Simulation summary

surface reaction Zn(C2H5)2(ads) + MoO2F2(ads) → Zn(C2H5)2F(ads) + MoO2F(ads) on Mo(110) by harmonic transition-state theory on optB88-vdW//rev-vdW-DF2 (remark: the same calculation in rev-vdW-DF2 missed its lab check on barriers; a lower path, on which other bonds change too, may exist; only an estimate, as no saddle converged) => log10 of the forward rate constant in s⁻¹ at 200 °C, per site at unit coverages 6.9, log10 of the forward rate constant in s⁻¹ at 300 °C, per site at unit coverages 8.1, log10 of the forward rate constant in s⁻¹ at 400 °C, per site at unit coverages 9.0
the reaction SiF2I2* → SiFI2* + F* on Si-terminated tetragonal WSi2(112) by harmonic transition-state theory on optB88-vdW//rev-vdW-DF2 (remark: the same calculation in rev-vdW-DF2 missed its lab check on barriers; a lower path, on which other bonds change too, may exist) => log10 of the rate constant of the forward reaction in s⁻¹ at 200 °C 5.0, log10 of the rate constant of the forward reaction in s⁻¹ at 300 °C 6.4, log10 of the rate constant of the forward reaction in s⁻¹ at 400 °C 7.4, log10 of the reaction probability per gas-surface collision at 300 °C -5.3
the reaction CH2CH(CH2)O* → CH2CH(CH)O* + H* on Ir(111) by harmonic transition-state theory on rev-vdW-DF2 (remark: this method missed its lab check on barriers) => log10 of the rate constant of the forward reaction in s⁻¹ at 200 °C 5.5, log10 of the rate constant of the forward reaction in s⁻¹ at 300 °C 6.8, log10 of the rate constant of the forward reaction in s⁻¹ at 400 °C 7.8, base-10 logarithm of the per-site reverse rate constant in s⁻¹ at 300 °C and unit coverages 9.4
reaction Mo(HN(CH3)2)N* → MoN* + HN(CH3)2* on Mo/N-terminated β-Mo2N(001) by harmonic transition-state theory on r²SCAN+rVV10//rev-vdW-DF2 (remark: the same calculation in rev-vdW-DF2 missed its lab check on barriers; the program warned about an electronic state) => log10 of the rate constant of the forward reaction in s⁻¹ at 200 °C 1.4, log10 of the rate constant of the forward reaction in s⁻¹ at 300 °C 3.5, log10 of the rate constant of the forward reaction in s⁻¹ at 400 °C 4.9
reaction Cu(P(CH3)3)* → Cu* + P(CH3)3* on Al-terminated θ-CuAl2(001) precovered with 10.9 Al per nm², lateral cell area: 1.46 nm² by harmonic transition-state theory on RPBE//rev-vdW-DF2 => log10 of the rate constant of the forward reaction in s⁻¹ at 200 °C 5.7, log10 of the rate constant of the forward reaction in s⁻¹ at 300 °C 7.0, log10 of the rate constant of the forward reaction in s⁻¹ at 400 °C 7.9, base-10 logarithm of the per-site reverse rate constant in s⁻¹ at 300 °C and unit coverages 5.0
the reaction SiCl3I* → SiCl2I* + Cl* on Ni/Si-terminated NiSi(111) by harmonic transition-state theory on rev-vdW-DF2 (remark: this method missed its lab check on barriers) => log10 of the rate constant of the forward reaction in s⁻¹ at 200 °C 6.4, log10 of the rate constant of the forward reaction in s⁻¹ at 300 °C 7.7, log10 of the rate constant of the forward reaction in s⁻¹ at 400 °C 8.5, base-10 logarithm of the per-site reverse rate constant in s⁻¹ at 300 °C and unit coverages -6.8, log10 of the reaction probability per gas-surface collision at 300 °C -4.4
the reaction CH4* → CH3* + H* on Si-terminated tetragonal MoSi2(112) by harmonic transition-state theory on RPBE//rev-vdW-DF2 => log10 of the rate constant of the forward reaction in s⁻¹ at 200 °C -5.2, log10 of the rate constant of the forward reaction in s⁻¹ at 300 °C -2.5, log10 of the rate constant of the forward reaction in s⁻¹ at 400 °C -0.7, base-10 logarithm of the per-site reverse rate constant in s⁻¹ at 300 °C and unit coverages -6.0, log10 of the reaction probability per gas-surface collision at 300 °C -15.7
reaction Ta(N(CH3)2)2N* → Ta(N(CH3)2)2* + N* on N-terminated ε-TaN(10-11) by harmonic transition-state theory on RPBE//rev-vdW-DF2 (remark: the saddle has no imaginary mode on a rigid slab) => log10 of the rate constant of the forward reaction in s⁻¹ at 200 °C -3.5, log10 of the rate constant of the forward reaction in s⁻¹ at 300 °C -0.6, log10 of the rate constant of the forward reaction in s⁻¹ at 400 °C 1.4, base-10 logarithm of the per-site reverse rate constant in s⁻¹ at 300 °C and unit coverages 9.1
reaction RuF* → Ru* + F* on Ru(0001) precovered with 7.9 SiF per nm², lateral cell area: 1.02 nm² by harmonic transition-state theory on rev-vdW-DF2 (remark: this method missed its lab check on clean surfaces' barriers; the layer rearranges into a lower form than its reference; the layer has a lower arrangement that the search missed; the barrier may be too high, as the path starts above the reactants' lowest state; counts from the reactant's rearranged layer; the top may be too high, as its layer is in a higher form than the reactant's; the search may have missed a lower arrangement of the layer; a lower path, on which other bonds change too, may exist) => log10 of the rate constant of the forward reaction in s⁻¹ at 200 °C -7.1, log10 of the rate constant of the forward reaction in s⁻¹ at 300 °C -3.6, log10 of the rate constant of the forward reaction in s⁻¹ at 400 °C -1.2
SiH2Cl2(ads) → SiHCl2(ads) + H(ads) on TiSi2(111) (C54 phase, Si termination, Cl precoverage 10.3 nm⁻²), lateral cell area: 1.36 nm² by harmonic transition-state theory on RPBE//rev-vdW-DF2 (remark: the surface itself rearranges; the layer rearranges into a lower form than its reference; an adsorbed state may be short-lived; the layer has a lower arrangement that the search missed; counts from the reactant's rearranged layer; the top may be too high, as its layer is in a higher form than the reactant's; may include a further rebuilding of the surface; the reactant is unbound in this method, so this means little) => log10 of the rate constant of the forward reaction in s⁻¹ at 200 °C -12.8, log10 of the rate constant of the forward reaction in s⁻¹ at 300 °C -8.5, log10 of the rate constant of the forward reaction in s⁻¹ at 400 °C -5.5
dissociation of adsorbed Al(CH3CH(CH2)CH3)(CH3) into adsorbed Al(CH3CH(CH2)CH3) and CH3 on Al-terminated Al3Ti(110) by harmonic transition-state theory on RPBE//rev-vdW-DF2 (remark: no saddle, as the path falls straight to the products) => log10 of the rate constant of the forward reaction in s⁻¹ at 200 °C 10.3, log10 of the rate constant of the forward reaction in s⁻¹ at 300 °C 10.6, log10 of the rate constant of the forward reaction in s⁻¹ at 400 °C 10.8, base-10 logarithm of the per-site reverse rate constant in s⁻¹ at 300 °C and unit coverages 9.5
reaction AlF2I(a) → AlFI(a) + F(a) on Al-terminated γ-TiAl(110) by harmonic transition-state theory on rev-vdW-DF2 (remark: this method missed its lab check on barriers) => log10 of the rate constant of the forward reaction in s⁻¹ at 200 °C 6.4, log10 of the rate constant of the forward reaction in s⁻¹ at 300 °C 7.6, log10 of the rate constant of the forward reaction in s⁻¹ at 400 °C 8.4, base-10 logarithm of the per-site reverse rate constant in s⁻¹ at 300 °C and unit coverages 10.8, log10 of the reaction probability per gas-surface collision at 300 °C 0.0